Simulation summary

Calculations on the aqueous cleavage of the Si-Br bond of SiH(SiH3)2-Br (a cluster model of silicon after a halogen's etch) by water (helped by HF) (3 further explicit waters, etchant at 1 mol/L, associative path) with B3LYP-D4/C-PCM (remark: this method missed its lab check; counts from a minimum that may not be reached; rough, as its top isn't a saddle) yield a Gibbs free energy increase at 25 °C between the two points that define the ωB97M-V barrier of 25.4 kJ mol⁻¹.

Calculations on the oxidation of Si(SiH3)(SnH3)(OH)-SiH3 (a cluster analogue of SiGeSn) at its Si-Si linkage by H2O2 in aqueous media (3 further explicit waters, etchant at 1 mol/L, multistep oxidation) with B3LYP-D4/C-PCM (remark: this method missed its lab check) yield a Gibbs free energy increase at 25 °C between the two points that define the ωB97M-V barrier of 98.9 kJ mol⁻¹.

With B3LYP-D4/C-PCM, we obtain for hydrolytic Sn–N bond cleavage with H3O⁺ in acidic aqueous solution (oxidised tin nitride surface modelled as a SnF3-NHSn(OH)3 cluster) (3 further explicit waters, etchant at 1 mol/L, hydrolysis) (remark: this method missed its lab check; the metal has fewer neighbors than in many solids, so may react far more easily than its film; the metal may hold too few waters; ωB97M-V's barriers on metals are below measured ones; forms with a further bridge, which can be much lower, were left out) a Gibbs free energy increase at 25 °C between the two points that define the ωB97M-V barrier of 90.0 kJ mol⁻¹.

With B3LYP-D4/C-PCM, we obtain for the aqueous cleavage of the Si-N bond of Si(NH2)2(OH)-NHSiH3 (a cluster model of silicon nitride) by HF2⁻ (6 further explicit waters, etchant at 1 mol/L, associative path) (remark: this method missed its lab check; probably overstates the barrier, as another protonated group would leave first; a lower path may exist; ωB97M-V's Si-N barriers are far below those from measured etch rates) a Gibbs free energy increase at 25 °C between the two points that define the ωB97M-V barrier of 58.6 kJ mol⁻¹.

Calculations on neutral Sc–O bond hydrolysis in Sc(OH)2(H2O)–OSc(OH)2(H2O) (Sc2O3 cluster model) in water (3 further explicit waters, in pure water, hydrolysis) with B3LYP-D4/C-PCM (remark: this method missed its lab check; the metal has fewer neighbors than in many solids, so may react far more easily than its film; the metal may hold too few waters; ωB97M-V's barriers on metals are below measured ones; forms with a further bridge, which can be much lower, were left out) yield a Gibbs free energy increase at 25 °C between the two points that define the ωB97M-V barrier of 30.8 kJ mol⁻¹.

Calculations on H2O2-induced Sn–N bond breaking without O–O dissociation at an oxidized tin nitride surface in water (cluster model: SnF3-NHSn(OH)3) (3 further explicit waters, etchant at 1 mol/L, a path on which the metal first binds the new group) with B3LYP-D4/C-PCM (remark: this method missed its lab check; the metal has fewer neighbors than in many solids, so may react far more easily than its film; the metal may hold too few waters; ωB97M-V's barriers on metals are below measured ones; forms with a further bridge, which can be much lower, were left out) yield a Gibbs free energy increase at 25 °C between the two points that define the ωB97M-V barrier of 82.4 kJ mol⁻¹.

Calculations on HF attack on the germanium model cluster Ge(GeH3)(OH)2-GeH3 with Ge–Ge bond rupture in aqueous solution (no further explicit waters, etchant at 1 mol/L, direct path with no adduct) with B3LYP-D4/C-PCM (remark: this method missed its lab check; ωB97M-V's barriers for Ge and SiGe are far above those from measured etch rates) yield a Gibbs free energy increase at 25 °C between the two points that define the ωB97M-V barrier of 185.0 kJ mol⁻¹.

With B3LYP-D4/C-PCM, we obtain for the aqueous cleavage of the Ga-O bond of Ga(OH)2(H2O)-OSn(OH)3 (a cluster model of an oxide of In, Ga, Zn or Sn, such as IGZO or ITO) by water (3 further explicit waters, in pure water, hydrolysis) (remark: this method missed its lab check; the metal has fewer neighbors than in many solids, so may react far more easily than its film; the metal may hold too few waters; ωB97M-V's barriers on metals are below measured ones; forms with a further bridge, which can be much lower, were left out) a Gibbs free energy increase at 25 °C between the two points that define the ωB97M-V barrier of 34.5 kJ mol⁻¹.